At the r²SCAN level, low-density a-InGaZnO<sub>4</sub> (5.24 g/cm³) with interstitial H (mean over O sites bonded to 2 In + 1 Ga) (remark: a learned potential made the glass; not checked against measurements) shows an energy relative to the average O site (charge +1) of -0.02 eV.